Simulation summary

We ran hybrid DFT (HSE06) on Cs4B6Bi5Sb6 in R3 and found that its formation energy per atom is -0.2 eV per atom.
We ran hybrid DFT (HSE06) on ScC2O4N2H4F in P4/n and found that its formation energy per atom is -1.5 eV per atom.
We ran DFT (r2SCAN) on AgCuB2Se4 in P2221 and found that its volumetric mass density is 5.86 g/cm^3, its E_hull (compound itself excluded from the hull) is 63 meV/atom and its E_coh is 3.80 eV per atom.
When AgScP2S6 in P-31c is calculated with r²SCAN with the gap of HSE06, with independent particles, the highest principal refractive index n_max (λ → ∞) is 2.62 and the effective single-oscillator energy is 5.8 eV.
When ordered GaTe0.5Se0.5 in R3m is calculated with r²SCAN+rVV10, the shear modulus G is 19 GPa and the modulus of elasticity is 46 GPa.
We ran r²SCAN+rVV10 on KNbTe2 in P6_3/mmc and found that its volumetric mass density is 5.77 g/cm^3, its E_hull (compound itself excluded from the hull) is 29 meV/atom and its E_coh is 3.97 eV per atom.
We ran a calculation of effective masses (r²SCAN on HSE06's structure, without spin-orbit coupling) on NaBi4Mg2O4F9 in Cmc2_1 (remark: or more) and found that its maximum eigenvalue of the hole effective-mass tensor is 50 m_e.
We ran Boltzmann equation in r²SCAN+rVV10, with Ir's mass set to 114.8 on IrSiSe3 in P-31m (temperature: 300, mass of: Ir, mass: 114.8) and found that its Tr(κ_ph)/3 at room temperature from the phonon Boltzmann equation at the r2SCAN level, with one atomic species assigned a different mass is 22.43 W m⁻¹ K⁻¹, its largest eigenvalue of κ_lat (r2SCAN, phonon BTE, T = 300 K, one element's mass altered) is 32.81 W m⁻¹ K⁻¹, its lattice thermal conductivity along the least conductive direction at room temperature (BTE, r2SCAN, one element's atomic mass modified) is 1.67 W m⁻¹ K⁻¹, its ratio of maximum to minimum directional lattice thermal conductivity at room temperature from the Boltzmann transport equation with r2SCAN and an altered atomic mass for one element is 19.65, its isotopically pure average lattice thermal conductivity at room temperature (r2SCAN, BTE, one element's mass changed) is 23.21 W m⁻¹ K⁻¹ and its r²SCAN BTE mode-averaged phonon linewidth normalized by frequency at room temperature with mass substitution on one element is 0.41 %.
We ran Boltzmann equation in PET-MAD, on a structure that the potential relaxed and DFT didn't on ordered ZnTe0.125S0.875 in F-43m (temperature: 300) and found that its mean LTC at room temperature (phonon Boltzmann equation, machine-learned force field) is 15.53 W m⁻¹ K⁻¹, its largest eigenvalue of the κ_l tensor at room temperature (MLIP + BTE) is 15.53 W m⁻¹ K⁻¹, its κ_L along the lowest-κ direction at room temperature (MLIP, BTE) is 15.53 W m⁻¹ K⁻¹, its κ_L anisotropy (max/min) at room temperature from the phonon BTE with an ML potential is 1.00, its direction-averaged LTC in the isotopically pure limit at room temperature (MLP-based phonon BTE) is 16.25 W m⁻¹ K⁻¹ and its average phonon linewidth-to-frequency ratio at room temperature from the Boltzmann transport equation with a machine-learned interatomic potential is 1.95 %.
When ordered W0.5Mo0.5O3 in C2 is calculated with r²SCAN+U, the calculated electronic band gap is 2.2 eV.
When GdTiMoO6 in Pna2_1 is calculated with r²SCAN+U (remark: without LO-TO splitting), the highest optical phonon frequency at Γ is 840 cm-1.
We ran DFT (r2SCAN) on Ru2Ga2Ge6Te3 in P-6m2 and found that its total magnetic moment per atom is 0.0 μB per atom.
We ran DFT (r2SCAN) on the (001) surface plane of tetragonal zirconium oxysulfide in P4/nmm and found that its ionization energy is 7.0 eV.
We ran DFT (r2SCAN) on Mg13Se7S6 in R-3 and found that its shear modulus G is 51 GPa and its modulus of elasticity is 123 GPa.
We ran DFT (r2SCAN) on SrCa3Al4Ge4 in P-6m2 and found that its shear modulus G is 37 GPa and its modulus of elasticity is 89 GPa.
We ran r²SCANh on Ta3SiO6 in R-3 and found that its total magnetic moment per atom is 0.0 μB per atom.